First-principles data

[r²SCAN] AlScGa2O6 (space group R3), R3 order with 12% unlike pairs (remark: doubtful: it includes the strain energy of another functional's geometry): E − E(R3 order, 75% unlike pairs) = 5.087 meV per atom